Simulation summary

## Cu2SiTe2Se in Cmc21, No. 36
r2SCAN+rVV10 results
volumetric mass density: 5.69 g/cm3
energy relative to competing phases: 63 meV atom⁻¹
energy of cohesion: 3.61 eV/atom

## Cr2O(PO4) in C2/c, No. 15
r2SCAN+U results
net magnetization: 0.00 μB/atom